Simulation summary

We ran r2SCAN, on the structure from HSEsol on orthorhombic AgAu4I5 in C222_1, #20 and found that its high-frequency dielectric constant calculated with r2SCAN is 5.44.

When hexagonal Nb2BAs in P6_3/mmc, #194 is calculated with r2SCAN, the volume is 14.9 Å³ per atom.

When monoclinic Cu4Mg2HfTiO8 in C2, #5 is calculated with the Bethe-Salpeter equation (on r2SCAN's bands), the BSE binding energy of the lowest singlet exciton is 0.526 eV, the total oscillator strength density of the lowest-lying bright exciton is 0.25 per nm³, the oscillator strength f of the lowest-energy bright exciton, maximized over light polarization is 0.8 per nm³ and the exciton singlet–triplet splitting is 65.9 meV.

When the orthorhombic HgAs2 (110) surface in Pna2_1, #33 is calculated with r2SCAN, the surface energy per unit area is 0.24 J/m^2.

When orthorhombic Rb3Cu5Se5 in C222_1, #20 is calculated with PBEsol, the heat of formation is -0.47 eV per atom.

When orthorhombic InGaAs2 in Pna2_1, #33 is calculated with r2SCAN+rVV10, the heat of formation is -0.39 eV per atom.

We ran r2SCAN+rVV10 on rhombohedral SnBi8Se in R3m, #160 and found that its theoretical density is 9.16 g/cm3, its energy above the convex hull of competing phases is 29 meV/atom, its atomization energy per atom is 2.72 eV per atom and its density of states at the Fermi energy is 0.08 per eV per atom.

We ran r2SCAN+DMFT at 600 K with a fixed double counting, paramagnetic, with an assumed rate for phonons on YFe2B2 in I4/mmm (double counting: fixed, bands: r2scan, kelvin: 600) and found that its electrical resistivity at 600 K from dynamical mean-field theory is 74 μΩ cm.

When orthorhombic LiCa3Al6O12 in Cmm2, #35 is calculated with r2SCAN, the G is 28 GPa and the modulus of elasticity is 69 GPa.

When HgTiO3 in R-3c is calculated with HSE06, the hole density-of-states effective mass (HSE06) is 2.84 mₑ, the p-type Fermi surface complexity factor calculated with the HSE06 hybrid functional is 1.1, the hole mass mh along the lowest-mass direction with the HSE06 hybrid functional is 2.45 mₑ, the largest principal hole effective mass (HSE06) is 3.23 mₑ, the minimum vertical separation between the two highest valence bands near the VBM (HSE06) is 0.08 eV and the assured p-type complexity factor at the HSE06 level is 1.1.

We ran r2SCAN, with a core hole on LiNb13O33 in C2/m and found that its mean O 1s core-level binding energy from core-hole calculations is 528.25 eV and its largest O 1s core-level shift between any two sites is 1.53 eV.

When cubic Bi2Ta3Te5 in I-43m, #217 (temperature: 600, bands: hse06, carriers: holes, doping: 19) is calculated with strained cells' stresses (r2SCAN+rVV10), the longitudinal modulus used as AMSET input is 194 GPa.

When the trigonal Mg2HfZr3N6 (01-11) surface in P3m1, #156 is calculated with r2SCAN, the surface energy per unit area is 1.80 J/m^2.

When rhombohedral Au3SbS3 in R3c, #161 is calculated with r2SCAN+rVV10, the heat of formation is -0.15 eV per atom.

We ran r2SCAN on rhombohedral TlBiHf2(BO3)4 in R-3, #148 and found that its incompressibility is 86 GPa.

When monoclinic Pm2GeO5 in P2_1/c, #14 is calculated with r2SCAN, the incompressibility is 133 GPa.

We ran r2SCAN on the orthorhombic YZn2Ga (150) surface in Cmcm, #63 and found that its WF is 4.04 eV.

We ran r2SCAN on the tetragonal MgZnSi2As4 (102) surface in I-4, #82 and found that its surface energy per unit area is 0.76 J/m^2.

When monoclinic Li6C3Cl2 in C2/m, #12 is calculated with PBEsol, the volume is 14.7 Å³ per atom.

When orthorhombic WRh2 in Cmcm, #63 is calculated with r2SCAN, the heat of formation is -0.21 eV per atom.

When orthorhombic Fe5Co4Al in Amm2, #38 is calculated with r2SCAN, the largest local moment is 3.01 μ_B, the magnetization is 2.01 T, the absolute DOS spin polarization at EF is 18 % and the magnetic energy difference ΔE = E_other − EFM (lowest-energy other order) is 44 meV per magnetic atom.

When tetragonal LaAg8Zn4 in I4/mmm, #139 is calculated with r2SCAN, the computed band gap is 0.00 eV.

We ran r2SCAN+U on monoclinic NaCr2RhO8 in C2/m, #12 and found that its theoretical density is 3.75 g/cm3 and its energy above the convex hull of competing phases is 13 meV/atom.

We ran Boltzmann equation in the hybrid HSE06, with Y's mass set to 138.9 on monoclinic LaYO2(O2) in Cm, #8 (temperature: 300, mass of: Y, mass: 138.9) and found that its wave-like tunneling fraction of κL at 300 K from the HSE06 Boltzmann transport equation with one element's atomic mass altered is 2.54 %, its 4ph share of the total scattering rate of heat-carrying phonons at 300 K (HSE06 phonon BTE, mass substitution on one element) is 5.0 %, its MFP above which phonons carry half of the heat at 300 K (HSE06 Boltzmann transport, mass of one element altered) is 27.7 nm, its a-axis lattice thermal conductivity at 300 K (BTE, HSE06, atomic mass of one element modified) is 7.87 W/(m K), its κph,b (300 K, HSE06 BTE, modified mass for one atomic species) is 7.38 W/(m K) and its HSE06 phonon thermal conductivity in the c direction at 300 K from the Boltzmann transport equation with the mass of one atomic species changed is 5.87 W/(m K).